Simulation summary

LaY5Al4 (space group P4/mmm); GGA-PBEsol; density: 4.646 g/cm³; avg. NN distance rNN: 3.128 angstrom; unit-cell parameter a: 3.547 angstrom; c-axis lattice parameter: 19.64 angstrom; Y-site bond distance averaged over the first neighbor shell: 3.089 angstrom
MgZnC4N4S4 (space group I-4); r²SCAN; density: 1.787 g/cm³; avg. NN distance rNN: 1.447 angstrom; unit-cell parameter a: 10.93 angstrom; Zn-site bond length averaged over the 4 nearest neighbours: 2.364 angstrom
CoCuAl (space group P4/nmm); r²SCAN; density: 6.936 g/cm³; avg. NN distance rNN: 2.478 angstrom; unit-cell parameter a: 2.920 angstrom; c-axis lattice parameter: 8.393 angstrom; Co-site bond length averaged over the 14 nearest neighbours: 2.638 angstrom
Sb2Te2SeS (space group P-1); GGA-PBEsol; density: 5.894 g/cm³; avg. NN distance rNN: 2.615 angstrom; unit-cell parameter a: 7.315 angstrom; b-axis lattice constant: 7.549 angstrom; c-axis lattice parameter: 7.769 angstrom; average distance between Se and its 3 nearest neighbours: 2.793 angstrom